Computed values

With r²SCAN, we obtain for interstitial H near the interface of Al2O3 on As-terminated In0.5Ga0.5As(001) (in In0.5Ga0.5As at a distance of 1.2 Å from its lower As-terminated (001) interface with Al2O3 (no. 2), 1-fold As-coordinated at q = +1, 1-fold at q = -1) (remark: one site in one model; shallow levels aren't counted) a stable charge across the gap of In0.5Ga0.5As of 1 e.